First-principles data

When the (100) Cu3Ga surface [Pmmn] is calculated with r2SCAN meta-GGA, the electron work function is 4.88 eV.